First-principles data

MgCu2 (Fd-3m) by AM05 => longitudinal elastic wave velocity 5.14 km s⁻¹, shear wave velocity 2.67 km s⁻¹, θ_D 369 K [expt.: Debye temperature = 336 K (C15, from elastic constants)]